Calculated properties

r²SCAN+rVV10 with HSE06 band edges gives Fm-3m BaTe(100) on Pm-3m CsPbF3(100) a valence band discontinuity ΔE$_v$ (positive if higher in the film) of 1.54 eV and a conduction band discontinuity ΔE$_c$ (positive if higher in the film) of 0.823 eV.
r²SCAN+rVV10 with HSE06 band edges predicts that the rhombohedral BiI$_3$(0001)/rhombohedral Ca$_2$AsI(0001) interface has a valence band discontinuity ΔE$_v$ (positive if higher in the film) of -1.58 eV and a conduction band discontinuity ΔE$_c$ (positive if higher in the film) of -1.68 eV.
r²SCAN+rVV10 with HSE06 band edges predicts that the hexagonal perovskite Ba$_5$Ta$_4$O$_{15}$(0001)/SiO$_2$(101) [P4$_1$2$_1$2] interface has a valence band discontinuity ΔE$_v$ (positive if higher in the film) of 3.71 eV and a conduction band discontinuity ΔE$_c$ (positive if higher in the film) of 0.504 eV.
r²SCAN+rVV10 with HSE06 band edges predicts that the B1 NaI(100)/orthorhombic BaTiO$_3$(100) interface has a valence band discontinuity ΔE$_v$ (positive if higher in the film) of 1.65 eV and a conduction band discontinuity ΔE$_c$ (positive if higher in the film) of 2.60 eV.
r²SCAN+rVV10 with HSE06 band edges predicts that the cubic RbCl(100)/tetragonal Na$_2$HgO$_2$(001) interface has a valence band discontinuity ΔE$_v$ (positive if higher in the film) of -2.27 eV and a conduction band discontinuity ΔE$_c$ (positive if higher in the film) of 1.23 eV.
r²SCAN+rVV10 with HSE06 band edges predicts that P63/mmc GaS(0001) on P63/mmc MoSe2(0001) has a valence band discontinuity ΔE$_v$ (positive if higher in the film) of -0.757 eV and a conduction band discontinuity ΔE$_c$ (positive if higher in the film) of 0.119 eV.
r²SCAN+rVV10 with HSE06 band edges predicts that the cubic KHgF$_3$(100)/tetragonal SnF$_4$(001) interface has a valence band discontinuity ΔE$_v$ (positive if higher in the film) of 4.89 eV and a conduction band discontinuity ΔE$_c$ (positive if higher in the film) of 1.51 eV.
r²SCAN+rVV10 with HSE06 band edges predicts that the hexagonal BN(0001)/cubic AlSb(110) interface has a valence band discontinuity ΔE$_v$ (positive if higher in the film) of -1.72 eV and a conduction band discontinuity ΔE$_c$ (positive if higher in the film) of 2.25 eV.
r²SCAN+rVV10 with HSE06 band edges predicts that Fm-3m Li2O(111) on Pm-3m KMgF3(100) has a valence band discontinuity ΔE$_v$ (positive if higher in the film) of 3.35 eV and a conduction band discontinuity ΔE$_c$ (positive if higher in the film) of 0.222 eV.
r²SCAN+rVV10 with HSE06 band edges predicts that Fm-3m NaF(100) on Fm-3m SrS(100) has a valence band discontinuity ΔE$_v$ (positive if higher in the film) of -4.04 eV and a conduction band discontinuity ΔE$_c$ (positive if higher in the film) of 1.38 eV.
r²SCAN+rVV10 with HSE06 band edges gives F-43m ZnTe(111)A on I-4m2 KGa3(110), fit 3 a valence band discontinuity ΔE$_v$ (positive if higher in the film) of -0.399 eV and a conduction band discontinuity ΔE$_c$ (positive if higher in the film) of 1.12 eV.
r²SCAN+rVV10 with HSE06 band edges predicts that the rhombohedral NiCl$_2$(0001)/trigonal Pd$_3$P$_2$S$_8$(0001) interface has a valence band discontinuity ΔE$_v$ (positive if higher in the film) of -1.09 eV and a conduction band discontinuity ΔE$_c$ (positive if higher in the film) of 0.620 eV.
r²SCAN+rVV10 with HSE06 band edges predicts that the cubic NaCl(100)/tetragonal BaTe$_3$(001) interface has a valence band discontinuity ΔE$_v$ (positive if higher in the film) of -1.50 eV and a conduction band discontinuity ΔE$_c$ (positive if higher in the film) of 3.80 eV.
r²SCAN+rVV10 with HSE06 band edges predicts that the tetragonal BaTiO$_3$(110)/monoclinic La$_2$Si$_2$O$_7$(011) interface has a valence band discontinuity ΔE$_v$ (positive if higher in the film) of -0.152 eV and a conduction band discontinuity ΔE$_c$ (positive if higher in the film) of -3.82 eV.
r²SCAN+rVV10 with HSE06 band edges gives the trigonal MgO$_2$H$_2$(0001)/hexagonal BeO(0001)A interface a valence band discontinuity ΔE$_v$ (positive if higher in the film) of 0.395 eV and a conduction band discontinuity ΔE$_c$ (positive if higher in the film) of -2.66 eV.
r²SCAN+rVV10 with HSE06 band edges gives the cubic CdF$_2$(111)/tetragonal SnO$_2$(100) interface a valence band discontinuity ΔE$_v$ (positive if higher in the film) of -1.70 eV and a conduction band discontinuity ΔE$_c$ (positive if higher in the film) of 0.667 eV.